Simulation summary

With DFT-r2SCAN, we obtain for an O atom (bonded to 3 In; 4.00 Å from the defect) at interstitial H (charge +1; as a hydroxyl; nearest metals Ga at 2.5 Å, Zn at 2.5 Å, Zn at 2.9 Å, In at 3.1 Å and In at 3.4 Å) in amorphous InGaZnO4 of low density (5.24 g/cm³) (remark: such values missed their lab check; a learned potential made the glass; the sign means little, as η is near 1) a ¹⁷O C_Q of -4.92 MHz and an EFG asymmetry parameter η of 0.97.

Calculations on gaseous Pd(CO) (name: carbonylpalladium) with ωB97M-V without VV10//ωB97X-D3(BJ) (remark: not checked against measurements) yield an isotropic static electronic polarizability of 6.41 Å3.

With rev-vdW-DF2, we obtain for CH3C(C)CH3(a) → CH3C(C)CH2(a) + H(a) on the Si-terminated (10-12) face of TaSi2 a C-H bond length in the transition state (breaking bond) of 1.68 angstrom, a magnitude of the imaginary frequency at the transition state in the rigid-slab approximation of 778 cm⁻¹, a net Bader charge of the adsorbate at the transition state of -1.89 e and a ZPVE correction to the forward barrier height of -0.18 eV.

With scalar-relativistic MP2, we obtain for the K–Te pair (neutral atoms, isolated) (lowest-lying state found, central collision (b = 0), energy in the centre-of-mass frame) (remark: not checked against measurements) an internuclear separation at closest approach for E = 1 eV of 2.205 angstrom, an internuclear separation at closest approach for E = 3 eV of 2.056 angstrom, an internuclear separation at closest approach for E = 10 eV of 1.780 angstrom, an internuclear separation at closest approach for E = 30 eV of 1.474 angstrom, an internuclear separation at closest approach for E = 100 eV of 1.155 angstrom and an internuclear separation at closest approach for E = 300 eV of 0.861 angstrom.

Calculations on the reaction of HF with Ge(GeH3)2(OH)–SiH3 (model compound for SiGe) that cleaves the Ge–Si linkage in aqueous solution (microsolvated by 3 additional H2O, c(etchant) = 1 mol/L, direct path without an adduct) with ωB97M-V/C-PCM//B3LYP-D4 (remark: this method missed its lab check; ωB97M-V's barriers for Ge and SiGe are far above those from measured etch rates) yield a Gibbs energy of activation at 25 °C taken as the largest increase from the reactants or any preceding minimum of 165.8 kJ mol⁻¹ and a log10 of the reaction rate per bond in 1/s from the Eyring equation at 25 °C with 1 M etchant of -16.2.

With transition-state theory on HSE06-D3(BJ)//r2SCAN+rVV10, we obtain for the reaction MoOF4 → MoOF4* (in which the surface's Si-H bond parts) on H/Si(100)-(2×1) at one H per dimer atom (1.18 nm² slab cell, gas phase at 10 Pa) (remark: r2SCAN+rVV10 missed its lab check on sticking probabilities; a higher saddle may lie on the way; a spin crossing wasn't calculated; an electron probably moves on adsorption; its electronic state is in doubt; other bonds change too; the path was followed in a higher electronic state; with estimated vibrations) a base-10 logarithm of the per-site net rate in s⁻¹ at 150 °C, assuming no competing reactions of -8.8, a base-10 logarithm of the per-site net rate in s⁻¹ at 250 °C, assuming no competing reactions of -7.0, a base-10 logarithm of the per-site net rate in s⁻¹ at 350 °C, assuming no competing reactions of -5.7 and a base-10 logarithm of the per-site net rate in s⁻¹ at 450 °C, assuming no competing reactions of -4.8.

With r2SCAN+rVV10, we obtain for P42/nmc tetragonal ZrO2, La on 6.25% of cation sites, compensating O vacancies on 1.56% of O sites (0% biaxial strain relative to the polar phase's (111) plane, lowest-energy orientation for this phase, one Zr30La2O63 SQS cell) (remark: not checked against measurements) a shortest axis of the pseudocubic unit cell of 5.126 angstrom, an intermediate edge length of the pseudocubic cell of 5.128 angstrom and a max(apc, bpc, cpc) of 5.239 angstrom.

Calculations on an O atom (bonded to 3 In; 2.93 Å from the defect) at an O vacancy holding one H (charge +1; as H on metal; the missing O was bonded to 3 In; nearest metals In at 1.8 Å, In at 2.2 Å, In at 2.3 Å, In at 3.2 Å and In at 3.6 Å) in amorphous In-Ga-Zn oxide (In:Ga:Zn = 10:1:1) with HSE06 on r2SCAN geometries (remark: such values missed their lab check; a learned potential made the glass) yield a ¹⁷O C_Q of 6.16 MHz.